{"compound": "Ga2Al2NAsP2", "space_group": "Pm", "method": "PET-MAD-S 1.6 (machine-learned potential)", "energy of mixing from Ga2Al2NP3 and Ga2Al2NAs3 in the Pm structure [meV/atom]": 11.42}